DFT results

bare (001) surface of C54-TiSi2, C atom (in C2H6In; bonded to 3 H and In) of reacted InMe3 (split into C2H6In (on Si and Ti) and CH3 (on Si)), surface coverage 0.64 nm⁻²; PBEsol ΔSCF on r2SCAN+rVV10 geometries (remark: its lab check passed, but had no case like this; the thin slab distorts; the surface is metastable, as it has a lower form; other products may be lower); binding energy of the C 1s photoemission line (zero at the Fermi level, calibrated using one measured line): 284.18 eV
gas-phase dissociation Co(MeCp)(CO)⁻ → Co(MeCp)⁻ + CO; ωB97M-V//ωB97X-D3(BJ) (remark: not checked against measurements; spin-contaminated); dissociation energy at 0 K: 1.97 eV
Cd-doped wurtzite ZnO with Cd on 25% of cation sites, film orientation (0001), -1% biaxial strain, single quasi-random Zn36Cd12O48 supercell, mono-domain; r2SCAN+rVV10 (remark: not checked against measurements); piezoelectric stress coefficient e33: 1.32 C/m²; piezoelectric stress coefficient e31: -0.75 C/m²; piezoelectric stress coefficient e15: -0.59 C/m²; e31,f: -1.50 C/m²
Mo(NH)(OH)* + H* → Mo(NH)* + H2O* on the Mo/N-terminated β-Mo2N(001) surface; RPBE//rev-vdW-DF2 (remark: probably too high; only an estimate, as no saddle converged); activation energy relative to the separately adsorbed reactants: 2.47 eV